Formula; Symmetry; Method; Remark; Energy of mixing from PdCu and HgCu in the Pm-3m structure [meV/atom]
HgPd2Cu3; #164; HSE; doubtful: the cell and its end members may not have kept one structure; -54.90